Simulation summary

Compound & Space group & System & Theory & Remark & Principal ⁹¹Zr hyperfine value (smallest in size) [MHz] & Principal ⁹¹Zr hyperfine value (middle in size) [MHz] & Principal ⁹¹Zr hyperfine value (largest in size) [MHz] \\
\hline
monoclinic ZrO$_2$ & - & Nb$_{Zr}$-V$_{O}$ associate, charge 0, spin 1/2, on the O site with 4 Zr at a mean 2.21 Å, about C1 symmetry, nucleus: Zr with 6 O at 2.07 to 2.22 Å, 3.39 Å from the atom with the most spin & HSE06 & hardly checked against measurements for such a metal; the isotropic part is numerically unsure by about 3 MHz; the isotropic part lacks core polarization & 10.6 & 13.1 & 17.0 \\
HfZrO$_4$ & Pc & Sr$_{Hf}$-Ta$_{Hf}$ associate, polar orthorhombic phase, Hf and Zr in alternate (001) planes, charge -2, spin 1/2, about C1 symmetry, nucleus: Zr with 7 O at 2.07 to 2.23 Å, 3.44 Å from the atom with the most spin & HSE06 & hardly checked against measurements for such a metal; the isotropic part is numerically unsure by about 3 MHz; the isotropic part lacks core polarization & -9.63 & -10.7 & -11.9 \\